According to DFT (r2SCAN), Zr in solid solution in titanium trialuminide [I4/mmm] (rich limits set by the pure elements or spontaneous vacancies, ignoring other compounds) (remark: this method missed its lab check; this route is in doubt) has an equilibrium E_a for Al-vacancy-assisted diffusion from the ground-state site, Ti-rich of 3.05 eV and an activation energy for Al-vacancy-mediated diffusion at equilibrium under Al-rich conditions, referenced to the most stable site of 5.96 eV.
According to optB86b-vdW on r2SCAN geometries, Ag in solid solution in copper dialuminide [I4/mcm] (rich limits set by the pure elements or spontaneous vacancies, ignoring other compounds) (remark: the same calculation in r2SCAN missed its lab check) has an equilibrium E_a for Al-vacancy-assisted diffusion from the ground-state site, Cu-rich of 1.57 eV and an activation energy for Al-vacancy-mediated diffusion at equilibrium under Al-rich conditions, referenced to the most stable site of 2.13 eV.